First-principles data

We ran r2SCAN meta-GGA on In2Ga2As3Sb (space group P3m1) (+0.8% uniaxial strain along [1-100]) and found that its E$_{strain}$ is 0.338 meV/atom and its uniaxial normal stress (compression negative) is 0.577 GPa. When W$_{2}$Mo$_{2}$Se$_{7}$S (space group No. 1) is calculated with HSE06+D3(BJ), the ΔH$_{f}$ is -0.74 eV atom⁻¹. We ran r2SCAN+D4 on Cd4Zn2SeS3Te2 (space group C2) and found that its m$_{h}$* (harmonic average over directions) is 0.282 m₀ and its E$_{mix}$ (ref. Cd$_{2}$ZnS$_{2}$Te and Cd$_{2}$ZnSe$_{2}$Te, both Imm2) is 1.590 meV/atom. When ZrNbAl$_{6}$ (space group No. 65) is calculated with MACE-MPA-0 (machine-learned potential) (remark: without LO-TO splitting), the maximum zone-center phonon frequency (no LO-TO splitting) is 384 cm^-1. When NaCuC$_{2}$ (space group No. 123) (+0.5% uniaxial deformation along [100]) is calculated with r2SCAN meta-GGA, the V/N is 17.1 Å^3/atom. We ran BEEF-vdW on LiAgAl2TeSe3 (space group Cm) and found that its CBM effective mass is 0.20 m₀. When BaCo$_{2}$Sn$_{2}$ (space group No. 139) is calculated with r2SCAN meta-GGA, the mass per unit volume is 6.930 g cm⁻³, the ⟨d$_{NN}$⟩ is 2.776 Å, the lattice parameter a is 4.516 Å, the c is 11.58 Å and the mean bond length between the Co site and its 4 nearest neighbours is 2.569 Å. We ran DFT (PBEsol) on BaMgNa$_{2}$V$_{2}$O$_{8}$ (space group No. 147) (remark: doubtful) and found that its m$_{h}$* (harmonic average over directions) is 6.412 m₀. When ZrPt2S5Se (space group Cm) is calculated with r2SCAN+rVV10, the m$_{h}$* (harmonic average over directions) is 0.364 m₀. We ran r2SCAN+rVV10 on NbCoGa$_{2}$ (space group No. 123) (-3% uniaxial deformation along [100]) and found that its average DOS within approximately ±0.2 eV of the Fermi level is 0.408 states/eV per atom, its average Fermi velocity is 4.792 10⁵ m/s, its degree of spin polarisation around E$_{F}$ is -0.32 % and its largest on-site spin moment is 0.791 Bohr magnetons. When WSi3C4 (space group Amm2) (-4.5% biaxial strain in the (001) plane) is calculated with GFN1-xTB (tight binding) (remark: without LO-TO splitting), the maximum zone-center phonon frequency (no LO-TO splitting) is 812 cm^-1. When PdIn2 (space group I4/mcm) is calculated with PET-MAD-S 1.6 (machine-learned potential), the V/N is 20.4 Å^3/atom.